{"formula": "RbSe2IO8", "sg": "#12", "xc": "r²SCAN + SOC", "SOC-induced valence-band spin splitting [meV]": 0.00, "valence-band spin-splitting coefficient α [eV Å]": 0.00, "spin splitting of the conduction band [meV]": 0.00, "spin-splitting parameter α of the conduction band [eV Å]": 0.00}
{"formula": "Cs2HoTmSe4", "sg": "#10", "xc": "r²SCAN+rVV10", "conduction-band effective mass [m_e]": 0.45}